{"formula": "FeCu8(001) surface", "sg": "I4/mmm", "case": "3.5 Å film", "xc": "DFT-r2SCAN", "remark": "not the ground state", "work function [eV]": 4.46}